{"compound": "ordered Mg₀.₅Zn₀.₅Se(11-20)", "space_group": "P3m1", "system": "8.3 Å film", "method": "PBEsol+D3(BJ)", "electron affinity χ [eV]": 3.8}
{"compound": "Cd4HgS5", "space_group": "R3m", "system": "(11-20) surface, 4.2 Å film", "method": "DFT (PBE)", "electron affinity χ [eV]": 4.0}
{"compound": "InSbTe₃", "space_group": "R3m", "system": "neutral native antimony interstitial (Sbᵢ), 35-atom cell", "method": "PBE+D3(BJ)", "largest atomic shift in the host crystal [Å]": 0.451}
{"compound": "MnZn₃", "space_group": "P6₃/mmc", "method": "AM05", "DOS within ~0.2 eV of E_F [states/eV per atom]": 0.440, "near-E_F spin polarization [%]": -23.08, "maximum atom-resolved spin moment [Bohr magnetons]": 3.211, "experimental value": "MnZn3 (α): ordered moment = 2.5 μB (for Mn, neutron diffraction)"}
{"compound": "rutile HfO2", "space_group": "P42/mnm", "system": "(001) surface, 11.2 Å film", "method": "HSE06@PBE", "calculated VBM–CBM gap [eV]": 5.1, "experimental value": "bulk HfO2 (monoclinic, P21/c): band gap = 5.7 eV"}
{"compound": "Cd₂Hg₂TeSe₃", "space_group": "P3m1", "method": "MACE-MPA-0 (machine-learned potential)", "Hill-averaged shear modulus G_H [GPa]": 12.99, "isotropic Young's modulus in the Voigt–Reuss–Hill (VRH) scheme [GPa]": 34.92, "elastic stiffness c11 [GPa]": 55.86, "elastic stiffness c12 [GPa]": 32.05, "elastic stiffness c13 [GPa]": 24.34, "elastic stiffness c33 [GPa]": 62.74}
{"compound": "TiCrC2", "space_group": "R-3m", "method": "DFT (PBE)", "remark": "doubtful", "cell length a [Å]": 2.960, "unit-cell parameter c [Å]": 14.57, "density [g/cm^3]": 5.583, "average nearest-neighbour interatomic distance [Å]": 2.079, "shortest interatomic distance d_min [Å]": 2.060}
{"compound": "B₆PN₅", "space_group": "P31m", "method": "DFT (PBE)", "V/N [A^3/atom]": 7}
{"compound": "Si₃C", "space_group": "R3m", "method": "PET-OMAD-S (machine-learned potential)", "E_f [eV/atom]": 0.2}
{"compound": "NbW₂Mo(010)", "space_group": "Cmm2", "system": "4.5 Å film", "method": "revPBE", "workfunction [eV]": 4.4}
{"compound": "sodium lanthanum oxide(11-20)", "space_group": "R-3m", "system": "7.3 Å film", "method": "DFT (PBEsol)", "surface energy [J/m²]": 1.0}
{"compound": "LaBiAl₂O₆", "space_group": "I-42m", "system": "neutral lanthanum-on-bismuth antisite defect (LaBi), 40-atom cell, from the pure elements", "method": "PBE+D3(BJ)", "remark": "doubtful: it includes the strain energy of another functional's geometry", "formation energy E_f [eV]": -6.4}
{"compound": "Ti₅Ga₄", "space_group": "P6₃/mcm", "method": "r2SCAN meta-GGA", "cell length a [Å]": 7.823, "unit-cell parameter c [Å]": 5.396, "experimental value": "a = 7.861, c = 5.452 Å (Ti5Ga4 type)"}
{"compound": "ordered Ge₀.₅Si₂.₅N₄", "space_group": "I-4", "system": "substitutional carbon impurity at the nitrogen site (CN) (next to 1 Ge and 2 Si), 1 in 16", "method": "DFT-LDA", "calculated maximum bandgap in the neighbourhood of the Fermi energy [eV]": 2.214, "calculated highest occupied to lowest unoccupied eigenvalue gap [eV]": 0.555}
{"compound": "AlGa₂As₃(11-20)", "space_group": "P3m1", "system": "4.0 Å film", "method": "DFT (PBEsol)", "E_vac − E_VBM [eV]": 5.4}
{"compound": "Hf₂ZrSSe₅", "space_group": "Cm", "method": "rev-vdW-DF2", "E_f [eV/atom]": -1.4}
{"compound": "Al2Cu", "space_group": "Immm", "method": "DFT-LDA", "DOS within ~0.4 eV of E_F [states/eV per atom]": 0.340}
{"compound": "NiFe", "space_group": "P-6m2", "system": "(11-20) surface, 6.2 Å film", "method": "DFT (PBEsol)", "workfunction [eV]": 4.3}
{"compound": "In3GaSe4", "space_group": "Cm", "method": "MACE-MPA-0+D3(BJ) (machine-learned potential)", "lowest ω_opt(Γ) (< 0 if imaginary) [cm-1]": 45.35}
{"compound": "Fe₃Ag", "space_group": "Pm-3m", "method": "DFT (PBEsol)", "V/N [A^3/atom]": 13}
{"compound": "selenium disulphide", "space_group": "C2", "method": "PBE+D3(BJ)", "density [g/cm^3]": 3.406, "average nearest-neighbour interatomic distance [Å]": 2.145, "average distance d_avg from Se to the 2 nearest atoms [Å]": 2.273, "average distance d_avg from S to the 2 nearest atoms [Å]": 2.177}
{"compound": "InAlO₃", "space_group": "R32", "method": "HSE06@PBE", "calculated VBM–CBM gap [eV]": 4.2}
{"compound": "TiTaRe₂", "space_group": "Fm-3m", "system": "substitutional niobium impurity at the titanium site (NbTi), 1 in 8", "method": "DFT (PBE)", "energy of substitution [eV]": 0.3}
{"compound": "B1 hafnium(III) nitride", "system": "neutral missing nitrogen atom (VN), 32-atom cell", "method": "r2SCAN meta-GGA", "DOS within ~0.4 eV of E_F [states/eV per atom]": 0.295}
{"compound": "PtSn", "system": "(10-10)-oriented slab, about 7 Å thick", "method": "DFT (PBEsol)", "DOS within ~0.2 eV of E_F [states/eV per atom]": 0.470}
{"compound": "ordered Sc₀.₅Al₀.₅N(010)", "space_group": "Cm", "system": "10.1 Å film", "method": "DFT (PBE)", "electron affinity χ [eV]": 2.0}
{"compound": "GeSc₂Te₄(100)", "space_group": "I-4m2", "system": "5.8 Å film", "method": "DFT (PBEsol)", "average nearest-neighbour interatomic distance [Å]": 2.757, "geometric slab thickness excluding atomic radii [Å]": 3.666, "shortest interatomic distance d_min [Å]": 2.722}
{"compound": "PdAg₂(001)", "space_group": "Immm", "system": "17.3 Å film", "method": "EAM (force field)", "surface energy [J/m²]": 1.1}
{"compound": "aluminum(III) oxide(11-20)", "space_group": "R3m", "system": "7.5 Å film", "method": "DFT-LDA", "remark": "doubtful: it includes the strain energy of another functional's geometry", "surface energy [J/m²]": 2.2, "experimental value": "Al2O3 (phase not stated): mean surface energy = 0.905 J/m² (polycrystal)"}
{"compound": "CrMn₃Te₄(10-10)", "space_group": "P-3m1", "system": "7.1 Å film", "method": "DFT (PBE)", "remark": "not the ground state", "DOS within ~0.2 eV of E_F [states/eV per atom]": 0.698, "near-E_F spin polarization [%]": 16.23, "maximum atom-resolved spin moment [Bohr magnetons]": 3.683}
{"compound": "Ti₂Si₃C₅", "space_group": "P3m1", "system": "substitutional vanadium impurity at the titanium site (site 1 of 2), 1 in 6", "method": "MS2", "remark": "doubtful: it includes the strain energy of another functional's geometry", "energy of substitution [eV]": 1.0}
{"compound": "Al2AsPO8", "space_group": "I-4", "method": "HSE06@PBE", "calculated VBM–CBM gap [eV]": 6.4}